NH4BePO4 (Pna21, #33) was studied in r²SCAN, where its electron–LO-phonon coupling constant α_e equals 2.64, its polaronic binding energy of a conduction electron equals 215 meV, its polaronic electron mass equals 0.92 m₀, its hole Fröhlich coupling constant equals 7.03 and its mean energy of the longitudinal polar phonons equals 79 meV.
Within r2SCAN+SOC, mobile electrons in AgP3S6 (P2/c, #13) is found to have a Seebeck coefficient (1e+18 cm⁻³ doping, 300 K) of -617 μV K⁻¹, a Seebeck coefficient (1e+19 cm⁻³ doping, 300 K) of -419 μV K⁻¹, a Seebeck coefficient (1e+20 cm⁻³ doping, 300 K) of -226 μV K⁻¹ and a Seebeck coefficient (1e+21 cm⁻³ doping, 300 K) of -78 μV K⁻¹.
Within r2SCAN+rVV10, SbPoCl (P63mc) (at 300 K) is found to have a lattice heat conductivity of 1.6 W/(m K), an isotopically pure lattice thermal conductivity of 1.6 W/(m K), a lattice thermal conductivity including grain-boundary scattering (100 nm grains) of 1.3 W/(m K), a phononic thermal diffusivity of 1.3 mm²/s, a constant-volume heat capacity of 1.28 MJ/(m³ K) and a heat-capacity-weighted phonon–phonon linewidth in per cent of frequency of 4.1.
Within r²SCAN, AgPdF4 (C2/m, #12) (for T = 300 K) is found to have a single-grain lattice thermal conductivity κ_l (a axis, 100 nm grain) of 1.1 W/(m K), a single-grain lattice thermal conductivity κ_l (b axis, 100 nm grain) of 1.8 W/(m K) and a c-axis κ_ph within one 100 nm crystallite of 2.9 W/(m K).
Mobile electrons in K3Sb2(NO3)2F7 (C2/m, #12) was studied in r2SCAN+SOC, where its Seebeck coefficient (1e+18 cm⁻³ doping, 600 K) equals -729 μV K⁻¹, its Seebeck coefficient (1e+19 cm⁻³ doping, 600 K) equals -530 μV K⁻¹, its Seebeck coefficient (1e+20 cm⁻³ doping, 600 K) equals -331 μV K⁻¹ and its Seebeck coefficient (1e+21 cm⁻³ doping, 600 K) equals -119 μV K⁻¹.
Within HSE06+SOC, mobile electrons in CaCu2O2 (I41/amd, #141) is found to have a maximum S²σ/τ at 900 K for abs(S) ≥ 100 μV/K of 12 ×10¹⁰ W/(m K² s).
beta-TeI (C2/m, #12) was studied in r2SCAN+rVV10, where its high-frequency edge of the phonon DOS equals 183 cm^-1, its highest LO phonon frequency at Γ equals 177 cm^-1, its average phonon frequency equals 83 cm^-1, its Θ_D from the first moment of the phonon DOS equals 160 K, its largest gap in the phonon spectrum equals 0 cm^-1 and its zero-point energy correction equals 15.5 meV/atom. As measured, TeI (α, P-1) has a Debye temperature of 111 K (calorimetric, low-temperature limit, from 1.5 to 5 K).
Within r²SCAN, AgSbSO2F6 (P21/c, #14) (remark: without LO-TO splitting) is found to have a highest-frequency Γ mode without LO–TO splitting of 1326 cm^-1.
LiTaO2 (P63/mmc) (at 300 K) was studied in r²SCAN, where its median v_g of heat-carrying phonons along the κ_max direction equals 3.0 km s⁻¹ and its median lifetime of heat-carrying phonons along the direction of highest thermal conductivity equals 11 ps.
Within r2SCAN+SOC, p-type carriers in Mg2AlSbO6 (R3, #146) is found to have a Seebeck coefficient (1e+18 cm⁻³ doping, 300 K) of 748 μV K⁻¹, a Seebeck coefficient (1e+19 cm⁻³ doping, 300 K) of 550 μV K⁻¹, a Seebeck coefficient (1e+20 cm⁻³ doping, 300 K) of 353 μV K⁻¹ and a Seebeck coefficient (1e+21 cm⁻³ doping, 300 K) of 169 μV K⁻¹.
Y2CuB4O10 (P21/c, #14) (for T = 600 K) was studied in r²SCAN, where its lattice thermal conductivity along the a axis equals 4.0 W/(m K), its phonon thermal conductivity along b equals 4.2 W/(m K) and its c-axis lattice thermal conductivity equals 5.5 W/(m K).
TaB (Cmcm, #63) was studied in r²SCAN, where its root-mean-square displacement of Ta along one axis at 0 K equals 0.024 Å and its root-mean-square displacement of B along one axis at 0 K equals 0.053 Å.